Calculated properties

| formula | system | method | remark | result |
|---|---|---|---|---|
| SiCl4(ads) → SiCl3(ads) + Cl(ads) on HfSi(210) (Si termination, b < c < a setting) | - | harmonic transition-state theory on r2SCAN+rVV10//rev-vdW-DF2 | the same calculation in rev-vdW-DF2 missed its lab check on barriers; the saddle is mainly another motion than the bond's breaking | log10 kf(200 °C) in s⁻¹ 9.1; log10 kf(300 °C) in s⁻¹ 9.7; log10 kf(400 °C) in s⁻¹ 10.1; 300 °C reverse rate constant per site at unit coverages, log10(k/s⁻¹) -9.3; log10 of the reaction probability per gas-surface collision at 300 °C -0.7 |
| Ge + Rh system (two neutral atoms in free space) | lowest state found, head-on (180° c.m. scattering), c.m. energies | scalar-relativistic ωB97M-V | not checked against measurements | r_min at 1 eV 1.701 Å; r_min at 3 eV 1.642 Å; r_min at 10 eV 1.511 Å; r_min at 30 eV 1.331 Å; r_min at 100 eV 1.096 Å; r_min at 300 eV 0.860 Å |